## CaCu5-type NdPt5
r2SCAN results
ρ × λ (worst axis): 13.3 ×10⁻¹⁶ Ω m²

## Ag2CrH2F8 (space group C2/m)
r2SCAN+U results
ρ × λ (worst axis): 124 ×10⁻¹⁶ Ω m²
transport spin polarization P_t: 100 %

## La2Rh4Sb3Te (space group P-4m2, #115)
r2SCAN results
ρ × λ (worst axis): 50.7 ×10⁻¹⁶ Ω m²

## Fe6Pd5Pt intermetallic (space group Immm, #71)
r2SCAN results
ρ × λ (worst axis): 10.3 ×10⁻¹⁶ Ω m²
transport spin polarization P_t: 45 %

## barium silver nitride Ba4Ag2N (space group I4/mmm, #139)
r2SCAN results
ρ × λ (worst axis): 60.1 ×10⁻¹⁶ Ω m²

## ScNi2As2 (space group P4/nmm)
r2SCAN results
ρ × λ (worst axis): 39.9 ×10⁻¹⁶ Ω m²

## silver chromium fluoride Ag3CrF7 (space group Cmmm, #65)
r2SCAN+U results
ρ × λ (worst axis): 81.9 ×10⁻¹⁶ Ω m²
transport spin polarization P_t: 100 %

## TaVSn (space group Cmcm)
r2SCAN results
ρ × λ (worst axis): 34.4 ×10⁻¹⁶ Ω m²

## calcium silver nitride Ca6Ag2N (space group P21/c, #14)
r2SCAN results
ρ × λ (worst axis): 37.9 ×10⁻¹⁶ Ω m²

## Zr2Pd2Ga3 (space group C2/m)
r2SCAN results
ρ × λ (worst axis): 32.2 ×10⁻¹⁶ Ω m²

## FeNiGaAl (space group Pmmm)
r2SCAN results
ρ × λ (worst axis): 41.4 ×10⁻¹⁶ Ω m²

## ErCdGa intermetallic (space group P-62m, #189)
r2SCAN results
ρ × λ (worst axis): 137 ×10⁻¹⁶ Ω m²